{"compound": "AlGaInSb3", "space_group": "P3m1", "system": "neutral vacant Sb site (next to 1 Al and 3 In), 24-atom cell", "method": "DFT-LDA", "remark": "doubtful", "net μ_spin per cell [Bohr magnetons]": 0.065, "highest spin moment of any atom [Bohr magnetons]": 0.004}
{"compound": "Ga2SSe", "space_group": "P3m1", "system": "As atom occupying a S lattice site (site 4 of 4), 1 in 12", "method": "PBE+D3(BJ)", "remark": "doubtful", "net μ_spin per cell [Bohr magnetons]": 0.124, "highest spin moment of any atom [Bohr magnetons]": 0.022}